* Ta3V2C5 (C2/m), (100) surface, 17.7 Å film: DFT-HSE06 (remark: doubtful: it includes the strain energy of another functional's geometry) surface energy per unit area 3.35 J/m²
* Cr23C6 (Fm-3m): rev-vdW-DF2 density of electronic states g(E) within roughly 0.4 eV on either side of the Fermi level 0.868 states/eV per atom
* Au3Ag8 (C2/m), (100) surface, 13.1 Å film: r2SCAN+SOC density of electronic states g(E) within roughly 0.2 eV on either side of the Fermi level 0.277 states/eV per atom
* TaSn2S4Se2 (P-3m1), Pb substituting for Sn, 1 in 8: HSE06+D3(BJ) density of electronic states g(E) within roughly 0.4 eV on either side of the Fermi level 0.206 states/eV per atom
* BaSnO3 (R-3), neutral Ba vacancy, 40-atom cell: MS2 M_tot per cell 2 Bohr magnetons, largest atomic spin magnetic moment 0.312 Bohr magnetons
* cubic InAs (F-43m), neutral arsenic vacancy (V_{As}), 32-atom host supercell: AM05 (remark: doubtful) M_tot per cell 0.331 Bohr magnetons, largest atomic spin magnetic moment 0.019 Bohr magnetons
* TaCs2Cl4I2 (I4/mmm): DFT-r2SCAN (remark: doubtful: a missing or small moment may come from starting with too little spin, or none) density of electronic states g(E) within roughly 0.4 eV on either side of the Fermi level 0.745 states/eV per atom
* Heusler CuNi2Sb, neutral nickel vacancy (V_{Ni}), 32-atom host supercell: DFT-r2SCAN mean outward displacement of first-shell atoms from the defect site -0.054 Å, largest host-atom relaxation distance 0.058 Å
* Sn5Si2Ge7 (R3m): GAM density of electronic states g(E) within roughly 0.4 eV on either side of the Fermi level 0.073 states/eV per atom
* Cu2CoZr (I4/mmm), (100) surface plane, 5.4 Å thick: DFT (LDA) work function φ 4.11 eV
* V2Ti2GeSi (P4mm), neutral antisite germanium on the titanium sublattice (Ge_{Ti}) (next to 4 Ge and 1 Si), 24-atom host supercell: DFT (LDA) density of electronic states g(E) within roughly 0.4 eV on either side of the Fermi level 0.677 states/eV per atom
* Mo2CrMn3 (R-3m), Ni substituting for Cr, 1 in 4: optPBE-vdW density of electronic states g(E) within roughly 0.4 eV on either side of the Fermi level 1.310 states/eV per atom